Simulation summary

| Compound | Space group | Case | Functional | Shortest H-Al distance [Å] | Distance of H from the nearest ideal Al site [Å] | Length of H's hop [Å] |
|---|---|---|---|---|---|---|
| Al | Fm-3m, no. 225 | H<sub>i</sub> diffusion, rate-limiting transition state for 3D diffusion, H adjacent to 3 Al | r2SCAN | 1.78 | 1.64 | 1.73 |